Nb1 O4 Y1 (#119), ε_biax = +2.4% in the (100) plane, all other strains zero by MACE-MPA-0 (machine-learned potential) => strain energy 16.63 meV per atom, average in-plane stress (tensile positive) 6.759 GPa
Mg1 N2 Si1 (#166) by PBEsol => volume per atom 8.4 Å^3/atom
Ga3 Gd1 O6 (#8) by PBEsol => calculated bandgap energy 2.05 eV
Mo2 Si6 W1 (#21), biaxial ε∥ = -0.75%, (010) plane by PBEsol => length of lattice vector a 4.545 Å, unit-cell edge length b 7.956 Å, lattice parameter c 6.532 Å, density 7.653 g/cm3, nearest-neighbor distance averaged over all atoms 2.539 Å, shortest W–X distance (X in the first shell) 2.556 Å
C3 O8 Ti1 (#5) by PBEsol (remark: doubtful) => electron effective mass 2.67 m_e
Co1 Cu2 Pd3 Sn6 (#164) by PBE => DOS within ~0.4 eV of EF 0.497 states/eV per atom
Al2 Bi1 O6 Sc1 (#121), at p = 8 GPa by PBEsol => volume per atom 9.7 Å^3/atom
Hf1 O3 Sn1 (#148), biaxial ε∥ = +3%, (0001) plane by r2SCAN+rVV10 => length of lattice vector a 5.526 Å, density 6.632 g/cm3, nearest-neighbor distance averaged over all atoms 2.111 Å, shortest Sn–X distance (X in the first shell) 2.189 Å, longest Sn–X distance (X = first-shell neighbor) 2.189 Å, out-of-plane strain normal to (0001) -3.344 %